crystal; space group; method; result
NbPCl10; P-1; r2SCAN+rVV10; "nearest neighbours (P–Cl) 1.94 Å; nearest neighbours (Nb–Cl) 2.35 Å"
ScZrFeCu; F-43m; r²SCAN; "nearest neighbours (Sc–Cu) 2.78 Å; nearest neighbours (Sc–Fe) 2.78 Å; nearest neighbours (Zr–Fe) 2.78 Å"
CaBiMn2O6; Pmn21; r2SCAN+U; "nearest neighbours (Mn–O) 1.95 Å; nearest neighbours (Bi–O) 2.34 Å; nearest neighbours (Ca–O) 2.35 Å"
Fe2NiAu; P4/mmm; r²SCAN; "nearest neighbours (Fe–Fe) 2.60 Å; nearest neighbours (Ni–Au) 2.60 Å"
SrAg3Ge; P4/nmm; r²SCAN; "nearest neighbours (Ag–Ge) 2.60 Å; nearest neighbours (Sr–Ag) 3.29 Å"
CsDySnBr6; P312; r2SCAN+rVV10; "nearest neighbours (Dy–Br) 2.80 Å; nearest neighbours (Sn–Br) 2.96 Å; nearest neighbours (Cs–Br) 3.55 Å"
Y4SiCSb; Cmcm; r²SCAN; "nearest neighbours (Y–C) 2.37 Å; nearest neighbours (Y–Si) 3.02 Å; nearest neighbours (Y–Sb) 3.05 Å"
AuRu2O3F6; Cm; r²SCAN; "nearest neighbours (Ru–O) 1.82 Å; nearest neighbours (Ru–F) 1.87 Å; nearest neighbours (Au–F) 2.09 Å"
MgCuAl; Fmmm; r²SCAN; "nearest neighbours (Cu–Cu) 2.47 Å; nearest neighbours (Cu–Al) 2.56 Å; nearest neighbours (Mg–Cu) 2.68 Å"
CuMn(PO4)2; P1; r2SCAN+U; "nearest neighbours (P–O) 1.48 Å; nearest neighbours (Mn–O) 1.81 Å; nearest neighbours (Cu–O) 1.91 Å"
Y2ScAl; P4mm; r²SCAN; "nearest neighbours (Sc–Al) 2.97 Å; nearest neighbours (Y–Al) 3.15 Å; nearest neighbours (Y–Sc) 3.42 Å"
Cs2YAcS4; P2/m; r2SCAN+rVV10; "nearest neighbours (Y–S) 2.78 Å; nearest neighbours (Ac–S) 2.97 Å; nearest neighbours (Cs–S) 3.45 Å"